Calculated properties

ωB97M-V/SMD//B3LYP-D4 run on second transition state in the aqueous oxidation of the Si-Si bond of SiF3-SiH3 (a cluster model of silicon) by H2O2 with HCl, 3 further explicit waters, etchant at 1 mol/L, its parts already together, multistep oxidation; at this point: 2 Si-O bonds form, Si-Si breaks and O-O breaks finished: WBI of the Si–Si bond to the leaving group = 0.74, central Si atomic charge (IAO) = 1.72 e, charge of the departing Si atom in the intrinsic atomic orbital basis = 0.32 e, Wiberg bond index of the forming Si–O bond = 0.04
ωB97M-V/SMD//B3LYP-D4 run on first transition state in the aqueous oxidation of the Si-Si bond of SiHF-Si on an edge of a ten-atom cage cut from silicon and capped with H, as on a (100) face (a cluster model of silicon) by peracetic acid with HF, 3 further explicit waters, etchant at 1 mol/L, its parts already together, multistep oxidation; at this point: Si-O forms and H transfer finished: WBI of the Si–Si bond to the leaving group = 0.95, central Si atomic charge (IAO) = 0.77 e, charge of the departing Si atom in the intrinsic atomic orbital basis = -0.01 e, Wiberg bond index of the forming Si–O bond = 0.21
ωB97M-V/SMD//B3LYP-D4 run on second saddle point on the aqueous HF2⁻ cleavage path of the Si-Si bond of SiF3-SiH(SiH3)2 (cluster model of silicon), 3 further explicit waters, etchant at 1 mol/L, associative path; at this point: Si-F forms and H transfer finished: WBI of the Si–Si bond to the leaving group = 0.84, central Si atomic charge (IAO) = 1.71 e, charge of the departing Si atom in the intrinsic atomic orbital basis = -0.08 e, Wiberg bond index of the forming Si–F bond = 0.14
ωB97M-V/SMD//B3LYP-D4 run on second saddle point on the aqueous HO2⁻ oxidation pathway of the Si-Si bond of SiH2(SiH3)-SiH3, a silicon cluster model, no further explicit waters, etchant at 1 mol/L, multistep oxidation; at this point: Si-O forms and Si-O breaks finished: WBI of the Si–Si bond to the leaving group = 1, central Si atomic charge (IAO) = 0.23 e, charge of the departing Si atom in the intrinsic atomic orbital basis = 0.43 e, Wiberg bond index of the forming Si–O bond = 0.08
ωB97M-V/SMD//B3LYP-D4 run on the first transition state in the aqueous oxidation of the Si-Si bond of SiHF2-SiH3 (a cluster model of silicon) by ClO⁻, 3 further explicit waters, etchant at 1 mol/L, multistep oxidation; at this point: Si-O forms (remark: the vibrations don't confirm a saddle) finished: WBI of the Si–Si bond to the leaving group = 0.95, central Si atomic charge (IAO) = 1.31 e, charge of the departing Si atom in the intrinsic atomic orbital basis = 0.35 e, Wiberg bond index of the forming Si–O bond = 0.14
ωB97M-V/SMD//B3LYP-D4 run on the first intermediate in the aqueous cleavage of the Si-Si bond of SiH2(SiH3)-SiH3 (a cluster model of silicon) by HF2⁻, 6 further explicit waters, etchant at 1 mol/L, associative path; at this point: adduct finished: WBI of the Si–Si bond to the leaving group = 0.81, central Si atomic charge (IAO) = 0.52 e, charge of the departing Si atom in the intrinsic atomic orbital basis = 0.17 e, Wiberg index of the Si–F bond just formed = 0.29
ωB97M-V/SMD//B3LYP-D4 run on the first intermediate in the aqueous cleavage of the Si-Si bond of SiH(OSiH3)(SiH3)-SiH3 (a cluster model of silicon's native oxide) by water (helped by H3PO4), 3 further explicit waters, etchant at 1 mol/L, associative path; at this point: adduct finished: WBI of the Si–Si bond to the leaving group = 0.80, central Si atomic charge (IAO) = 0.83 e, charge of the departing Si atom in the intrinsic atomic orbital basis = 0.17 e
ωB97M-V/SMD//B3LYP-D4 run on intermediate in the aqueous oxidation of the Si-Si bond of Si(OH)-Si at a corner of a ten-atom cage cut from silicon and capped with H, as on a (111) face (a cluster model of silicon) by H2O2 with HF, 3 further explicit waters, etchant at 1 mol/L, its parts already together, multistep oxidation; at this point: adduct finished: WBI of the Si–Si bond to the leaving group = 0.94, central Si atomic charge (IAO) = 0.68 e, charge of the departing Si atom in the intrinsic atomic orbital basis = 0.20 e